Formula & Symmetry & Theory & Result & expt. \\
\hline
TiV$_3$W$_6$Hg$_2$ & No. 129 & r2SCAN meta-GGA & mass density 14.37 g/cm3; E$_{hull}$ (compound itself excluded from the hull) 42 meV per atom; cohesive energy (E$_{coh}$) 5.67 eV atom⁻¹; density of states at the Fermi level 0.50 per eV per atom & - \\
Pb$_7$Cr$_8$SnO$_{32}$ & No. 1 & r2SCAN meta-GGA & mass density 5.88 g/cm3; cohesive energy (E$_{coh}$) 4.71 eV atom⁻¹ & - \\
Y$_3$Sb$_5$O$_{12}$ & No. 217 & r2SCAN meta-GGA & mass density 5.65 g/cm3; cohesive energy (E$_{coh}$) 5.37 eV atom⁻¹ & - \\
WCoB & No. 62 & r2SCAN+rVV10 & mass density 14.00 g/cm3; E$_{hull}$ (compound itself excluded from the hull) -20 meV per atom; cohesive energy (E$_{coh}$) 6.95 eV atom⁻¹; density of states at the Fermi level 0.20 per eV per atom & density = 13.69 g/cm³ \\
Ba3(O2)4 & C2/m & r2SCAN meta-GGA & mass density 4.78 g/cm3; cohesive energy (E$_{coh}$) 4.29 eV atom⁻¹ & - \\
Fe$_{13}$Al$_4$Si$_9$ & No. 83 & r2SCAN meta-GGA & mass density 6.60 g/cm3; E$_{hull}$ (compound itself excluded from the hull) 18 meV per atom; cohesive energy (E$_{coh}$) 4.78 eV atom⁻¹; density of states at the Fermi level 0.30 per eV per atom & - \\
LiGaTe$_2$ & No. 92 & r2SCAN+rVV10 & mass density 4.48 g/cm3; E$_{hull}$ (compound itself excluded from the hull) 54 meV per atom; cohesive energy (E$_{coh}$) 3.08 eV atom⁻¹ & - \\
rhombohedral C60 polymer (C) & No. 166 & r2SCAN+rVV10 & mass density 2.02 g/cm3; E$_{hull}$ (compound itself excluded from the hull) 436 meV per atom; cohesive energy (E$_{coh}$) 7.27 eV atom⁻¹ & C (diamond, Fd-3m): cohesive energy = 7.42 eV per atom (Born-Haber cycle); C (fcc): density = 3.515 g/cm³ \\
CoGa2S4 & I-4 & r2SCAN meta-GGA & mass density 3.75 g/cm3; E$_{hull}$ (compound itself excluded from the hull) -17 meV per atom; cohesive energy (E$_{coh}$) 3.92 eV atom⁻¹ & - \\
Hf$_3$Pb$_2$C$_2$ & No. 166 & r2SCAN meta-GGA & mass density 12.43 g/cm3; E$_{hull}$ (compound itself excluded from the hull) 89 meV per atom; cohesive energy (E$_{coh}$) 6.37 eV atom⁻¹; density of states at the Fermi level 0.45 per eV per atom & - \\
RhInSn & Fmmm & r2SCAN meta-GGA & mass density 9.42 g/cm3; E$_{hull}$ (compound itself excluded from the hull) 70 meV per atom; cohesive energy (E$_{coh}$) 4.09 eV atom⁻¹; density of states at the Fermi level 0.39 per eV per atom & - \\
SrO2 & Pa-3 & r2SCAN meta-GGA & mass density 4.17 g/cm3; E$_{hull}$ (compound itself excluded from the hull) 110 meV per atom; cohesive energy (E$_{coh}$) 4.48 eV atom⁻¹ & SrO2 (I4/mmm): density = 4.78 g/cm³ \\